DFT results

Task: estimate the r²SCAN+rVV10 with HSE06 band edges result for Ga7Te10(01-12) on a K2PdCl4(201) substrate.
Answer: valence offset (film less substrate) 1.79 eV and conduction offset (film less substrate) 0.23 eV

Q: What does r²SCAN+rVV10 give for P-6m2 WC(11-20) on P63/mmc Cr2AlC(0001)?
A: The work of separation is 5.78 J/m², the shortest distance across is 2.23 Å and the contact potential is 0.02 eV.

Task: estimate the r²SCAN+rVV10 result for CaF2(111) with an Au(111) overlayer.
Answer: shortest distance across 2.81 Å and interface dipole 0.53 eV

Task: estimate the r²SCAN with HSE06 band edges result for a Mo/GaSb(001) Schottky junction (remark: this method failed a lab check: a barrier's change between two contacts on one III–V crystal; this method failed a lab check: a barrier's change between two nitrides or other such compounds on Si or Ge).
Answer: electron barrier 0.45 eV and hole barrier 0.09 eV